CHF3 on fluorinated rutile TiO2(110) (5.2 terminal F and 5.2 bridging F per nm²), 0.87 intact molecules per nm² by r2SCAN+rVV10 (remark: the surface is metastable, as it has a lower form) → shortest nonbonded distance from adsorbate F to surface Ti 3.62 Å, largest change in C-F bond length on adsorption 0.006 Å, largest change in C-H bond length on adsorption -0.002 Å